Computed values

Q: What does hybrid DFT (HSE06) give for the Ti(Hf) defect in MgHfBi (I4/mmm) (1/10 substitution)?
A: The electronic density of states near the Fermi level (within about 0.4 eV) is 0.366 states/eV per atom.

Experiment gives bulk CaCl2 (Pnnm) a band gap of 10.5 eV (single crystal, XPS and quantum yield).
Q: What does mBEEF give for rutile-type calcium chloride(101) surface (6.9 Å slab)?
A: The calculated Eg is 5.70 eV.

Task: estimate the rMS-RPBEl result for the Ta(In) defect in CuAu-ordered copper indium sulfide (1/8 substitution) (remark: doubtful: it includes the strain energy of another functional's geometry).
Answer: substitution energy E_sub 1.08 eV

Experimentally, bulk Al2O3 (sapphire, R-3c) has a band gap of 9.25 eV.
Task: estimate the HSE12s result for aluminum oxide(001) surface (P21/c) (7.5 Å slab).
Answer: calculated minimum direct band gap 4.904 eV

Q: What does HSEsol give for MgBe2P2(11-20) surface (P-3m1) (10.9 Å slab)?
A: The calculated Eg is 1.57 eV.

Task: estimate the OFR2 result for K2NiO2 (I4/mmm).
Answer: magnetization M 0.40 μB/atom

Task: estimate the DFT (r2SCAN) result for Au3Ag2Sn3 (P63/mcm).
Answer: heat of formation -0.04 eV/atom

Q: What does MACE-MPA-0 (machine-learned potential) give for Mn2Ga3(100) surface (P4/m) (9.0 Å slab)?
A: The surface formation energy is 1.13 J m⁻².

Task: estimate the PET-OMat-S (machine-learned potential) result for Ta2Mo2C3(010) surface (C2/m) (4.6 Å slab).
Answer: surface formation energy 2.85 J m⁻²

Task: estimate the HISS result for Cu8In(100) surface (I4/mmm) (7.8 Å slab).
Answer: vacuum work function 4.43 eV

Task: estimate the hybrid DFT (HSE06) result for Zn5SSe2Te2(010) surface (Cm) (6.1 Å slab).
Answer: calculated minimum direct band gap 2.830 eV

Task: estimate the DFT-PBEsol result for the Hf(Zr) defect (14-fold site) in Zr5Al2Sn (Fmmm) (1/20 substitution).
Answer: electronic density of states near the Fermi level (within about 0.4 eV) 1.169 states/eV per atom

Experimentally, undoped CuGaS2 (I-42d) has a band gap of 2.4 eV.
Task: estimate the DFT (r2SCAN) result for the Li(Cu) defect in chalcopyrite copper gallium sulfide (1/10 substitution).
Answer: calculated largest Eg near the Fermi energy 1.364 eV and calculated ε(lowest unoccupied) − ε(highest occupied) 1.364 eV

Q: What does PBEsol+D3(BJ) give for InGeS3 (P-31m)?
A: The elastic constant C13 is 15.24 GPa, the elastic constant C33 is 46.74 GPa, the elastic constant C44 is 10.92 GPa and the Voigt-Reuss-Hill Poisson ratio ν_VRH is 0.271.

Task: estimate the PBEsol+SOC result for a sheet of VCl3 (P-31m) (2 layers).
Answer: vacuum work function 5.86 eV

Task: estimate the hybrid DFT (HSE06) result for the neutral V(Ir) defect (site 1 of 2) in La8Ir5Ni (I-4) (28-atom host supercell).
Answer: electronic density of states near the Fermi level (within about 0.4 eV) 0.468 states/eV per atom

Q: What does PBEsol+DMFT give for Li6Ni2Ag (C2/m)?
A: The largest long-lived d-shell local moment in the paramagnetic state is 0.095 μ_B, the largest instantaneous d-shell magnetic moment is 0.884 μ_B and the quasiparticle mass enhancement is 1.244.

Task: estimate the DFT (r2SCAN) result for a neutral Ag vacancy (next to 4 Ag, 6 Au and 2 Cu) in Au5Ag6Cu (Immm) (36-atom cell).
Answer: mean outward displacement of first-shell atoms from the defect site -0.052 Å and maximum atomic displacement in the host lattice 0.118 Å

Q: What does DFT-PBEsol give for the Ag(Ru) defect in TbRuGa3 (Pm-3m) (1/6 substitution) (remark: doubtful)?
A: The M_tot per cell is 35.06 μ_B.

Q: What does r2SCAN+SOC give for the (100) surface of Sc2Pt5Zn (Pbam) (5.6 Å film)?
A: The vacuum work function is 3.90 eV.

Q: What does DFT (r2SCAN) give for Cu4SnSiSe2Te4 (Cm)?
A: The theoretical density is 5.802 g/cc, the ⟨dNN⟩ is 2.474 Å, the lattice parameter a is 7.125 Å, the b lattice parameter is 12.53 Å, the c lattice constant is 6.855 Å and the angle β between the conventional lattice vectors a and c is 90.85 degrees.

Q: What does DFT (r2SCAN) give for a two-dimensional structure of BiIn2SbTe6 (remark: doubtful)?
A: The valence band maximum below the vacuum level is 5.16 eV.

Q: What does DFT-PBEsol give for MnZrO3 (R3c)?
A: The maximum site-projected spin moment is 4.281 μ_B.

Task: estimate the DFT (r2SCAN) result for a neutral Pd vacancy in LaPd2O4 (I41/a) (28-atom cell, from the pure elements).
Answer: defect formation energy 4.08 eV